First-principles data

r2SCAN + spin-orbit coupling + Boltzmann transport with a constant mean free path predicts that CaGaN (P4/nmm) (r2SCAN structure) (remark: not checked against measurements) has a transverse orbital magnetoresistance Δρ/ρ at Bλ = 100 T nm (averaged over three axes) of 0.82 %, a transverse orbital magnetoresistance Δρ/ρ at Bλ = 1000 T nm (averaged over three axes) of 28 %, an orbital LMR at B × MFP = 100 T nm (mean of three axes) of 0.13 % and an orbital LMR at B × MFP = 1000 T nm (mean of three axes) of 3.4 %.